{"compound": "lanthanum gold selenide LaAuSe2", "space_group": "C2/m", "method": "DFT-r2SCAN", "static dielectric constant": 14}
{"compound": "Pd-In compound Pd3In", "space_group": "Pm-3m", "system": "+2% uniaxial strain along [001]", "method": "TPSS", "calculated band gap [eV]": 0.0}
{"compound": "Ga3AlP3N", "space_group": "Amm2", "method": "PET-OMAD-S (machine-learned potential)", "elastic Debye temperature [K]": 452.9}
{"compound": "chalcopyrite magnesium germanium diarsenide", "method": "DFT-HSE06", "density [g/cm³]": 4.144, "mean distance to the nearest neighbour [Å]": 2.483, "lattice constant a [Å]": 5.967, "lattice constant c [Å]": 11.11, "mean distance from Ge to its 4 nearest neighbours [Å]": 2.438}
{"compound": "K2NiF4-type Ba2ZrO4", "system": "+2% uniaxial strain along [100]", "method": "vdW-DF", "energy relative to the unstrained cell [meV/atom]": 3.578, "uniaxial stress, positive in tension [GPa]": 3.120}
{"compound": "K2SeSO5", "space_group": "P1", "method": "DD-r2SCANH", "calculated band gap [eV]": 7.9}
{"compound": "TiNb3C2N2", "space_group": "I4/mmm", "method": "DFT-HSE06", "calculated band gap [eV]": 0.0}
{"compound": "Zr3Sb2O3", "space_group": "Cmcm", "method": "DFT-PBEsol", "remark": "without LO-TO splitting", "highest zone-center phonon [cm⁻¹]": 624}
{"compound": "scandium tantalum phosphide ScTaP2", "space_group": "R-3m", "method": "DFT-HSE06", "remark": "without LO-TO splitting", "highest zone-center phonon [cm⁻¹]": 386}
{"compound": "cubic BaF2", "space_group": "Fm-3m", "method": "DFT-r2SCAN", "highest zone-centre vibration of the computed cell [cm⁻¹]": 317.9}
{"compound": "Y2SSe2", "space_group": "Immm", "method": "PET-OMAD-S (machine-learned potential)", "formation energy [eV per atom]": -2.0}
{"compound": "Ta-Ti-Co compound Ta3TiCo2", "space_group": "Fmm2", "method": "DFT (LDA)", "volume [Å³ per atom]": 14}
{"compound": "ordered MgSi0.5Ge0.5N2", "space_group": "Pc", "method": "PET-MAD-S 1.6 (machine-learned potential)", "transverse speed of sound in a polycrystal [km/s]": 5.157, "elastic Debye temperature [K]": 762.0}
{"compound": "Ir-Pt-Al compound IrPtAl2", "space_group": "Cmme", "method": "r2SCAN+D3(BJ)", "volume [Å³ per atom]": 14}
{"compound": "elemental manganese (Mn)", "space_group": "R-3m", "method": "MEAM (force field)", "lowest optical phonon at the zone centre (negative if imaginary) [cm⁻¹]": 77.77}
{"compound": "BaMg3Se4", "space_group": "P63/mmc", "method": "SevenNet-0 (machine-learned potential)", "volume [Å³ per atom]": 24}
{"compound": "Co4AlInGaGe", "space_group": "Pmm2", "method": "r2SCAN+rVV10", "calculated band gap [eV]": 0.0}
{"compound": "YGa2Ge2", "space_group": "I4/mmm", "method": "DFT-PBEsol", "density of states within about 0.2 eV of the Fermi level [states/eV per atom]": 0.350, "Drude plasma energy (mean over directions) [eV]": 7.035, "Drude plasma energy (in the basal plane) [eV]": 8.298, "Drude plasma energy (along c) [eV]": 3.280, "resistivity times mean free path, ρλ (mean over directions) [10⁻¹⁶ Ω m²]": 10.77, "resistivity times mean free path, ρλ (in the basal plane) [10⁻¹⁶ Ω m²]": 7.957}
{"compound": "francium copper bromide Fr4CuBr3", "space_group": "Cmmm", "method": "DFT-r2SCAN", "remark": "without LO-TO splitting", "highest zone-center phonon [cm⁻¹]": 78}
{"compound": "V3C2N", "space_group": "Immm", "method": "HISS", "volume [Å³ per atom]": 8}
{"compound": "rubidium thorium tin sulfide Rb2ThSnS4", "space_group": "P2/m", "method": "r2SCAN+SOC", "formation energy [eV per atom]": -1.6}
{"compound": "strontium platinum phosphide SrPtP", "space_group": "P-6m2", "method": "DFT-r2SCAN", "formation energy [eV per atom]": -1.2}
{"compound": "lanthanum aluminum oxide La6Al2O", "space_group": "Fm-3m", "system": "+0.75% uniaxial strain along [110]", "method": "DFT-HSE06", "density of states within about 0.2 eV of the Fermi level [states/eV per atom]": 0.710, "energy relative to the unstrained cell [meV/atom]": 0.303, "uniaxial stress, positive in tension [GPa]": 0.491}
{"compound": "Sr-Pt-Pd-Ga compound SrPtPdGa2", "space_group": "I-4m2", "method": "DFT-PBEsol", "remark": "doubtful", "resistivity from phonons at 300 K (in the basal plane) [μΩ cm]": 27.65, "resistivity from phonons at 300 K (along c) [μΩ cm]": 22.18, "electron-phonon coupling constant λ": 0.426, "electrons' mean free path at 300 K [nm]": 6.888}